First-principles data

Calculations on CdMnSe<sub>2</sub> (No. 156) with HSE03 (remark: not the ground state) yield a magnetic moment of 1.25 μB/atom.
Calculations on a sheet of PtTa2S4Se2 with r²SCAN yield a density of states within about 0.2 eV of the Fermi level of 0.147 states/eV per atom.
Calculations on SnGe (No. 156) with WC+SOC yield a density of states within about 0.2 eV of the Fermi level of 0.498 states/eV per atom and a mean Fermi velocity of 9.528 10⁵ m/s.
Calculations on Al<sub>2</sub>CoCu (No. 123) (+0.8% uniaxial strain parallel to [110]) with DFT-LDA (remark: without LO-TO splitting) yield a highest zone-center phonon of 385 cm-1.